Computed values

a single Co adatom on Ti(0001) was studied in RPBE (remark: the same calculation in r2SCAN+rVV10 missed its lab check on barriers; functionals disagree on its spin), where its hopping diffusion barrier E_hop along the lowest-barrier direction equals 0.222 eV. a single W adatom on W(110) with 25% of the surface-layer atoms replaced by Cu was studied in r2SCAN+rVV10 (remark: not checked against measurements; the added element's arrangement is assumed), where its hopping diffusion barrier E_hop along the lowest-barrier direction equals 1.182 eV and its activation energy for adatom exchange with a surface atom equals 1.133 eV. Within DFT-PBEsol, a lone Mo adatom on a double pseudomorphic Ta layer supported on Mo(110) (remark: not checked against measurements; the added element's arrangement is assumed) is found to have a hopping diffusion barrier E_hop along the lowest-barrier direction of 0.474 eV. an isolated Mo adatom on Ru(0001) whose top layer contains Cu at a fraction of 1/4 was studied in r2SCAN+rVV10 (remark: not checked against measurements; the program warned about an electronic state; the slab's magnetism may be an artefact; the added element's arrangement is assumed), where its hopping diffusion barrier E_hop along the lowest-barrier direction equals 1.331 eV.